Simulation summary

Q: What does DFT (LDA) give for Cd3Hg2S4Te (Imm2) (at 4 GPa)?
A: The atomic volume is 25 Å3/atom.